Mo(PhMe)2 adsorbed on Mo(110) precovered with 9.1 H per nm², simulation cell of 1.75 nm² in the surface plane; RPBE//rev-vdW-DF2 (remark: the same calculation in rev-vdW-DF2 missed its lab check on clean surfaces); adsorption energy (negative values indicate binding): 0.48 eV; ΔE_ads relative to the clean surface (positive = weaker adsorption): 0.43 eV
adsorbed O3 on chd-precovered (1.9 nm⁻²) Ru(0001), 1.59 nm² cell, chd: 1,3-cyclohexadiene; rev-vdW-DF2 (remark: this method missed its lab check on clean surfaces; includes a transfer of charge that depends on the cell, and is probably overstated; an adsorbed state may be short-lived; only a state on top of the layer, and a chemisorbed one may have been missed; it may split as it lands); adsorption energy (negative values indicate binding): -1.21 eV
IrCl(CO)3 on the Si-terminated IrSi(011) surface (axes b < a < c) with a precoverage of 7.6 Si per nm², simulation cell of 1.57 nm² in the surface plane; optB88-vdW//rev-vdW-DF2 (remark: the same calculation in rev-vdW-DF2 missed its lab check on clean surfaces; an adsorbed state may be short-lived; it may split as it lands); adsorption energy (negative values indicate binding): -2.93 eV; ΔE_ads relative to the clean surface (positive = weaker adsorption): -0.05 eV
(1,5-cyclooctadiene)(ethylcyclopentadienyl)iridium adsorbed on bare Ir(111), undissociated, 0.63 molecules/nm²; rev-vdW-DF2 (remark: the same calculation in r2SCAN+rVV10 missed its lab check; partly dissociated, with a bond stretched by over 18%); E_ads (negative for stable adsorption): -1.42 eV
Ru(EtCp)2 adsorbed on bare Rh(111), coverage 1.01 per nm², intact; r²SCAN+rVV10 (remark: this method missed its lab check; partly dissociated, with a bond stretched by over 18%); E_ads (negative for stable adsorption): -2.82 eV